First-principles data

Ga9Al6P3As10Te2 (P1), close pair by DFT-r2SCAN (remark: doubtful: a label or description may not fit the structure that was computed) => shortest Te–Te distance 4.055 Å
In3Ga6As8Te (Cm), close pair by DFT-r2SCAN => shortest Te–Te distance 4.124 Å
Al25Te2P27 (Imm2), intermediate pair configuration by DFT-r2SCAN => shortest Te–Te distance 5.256 Å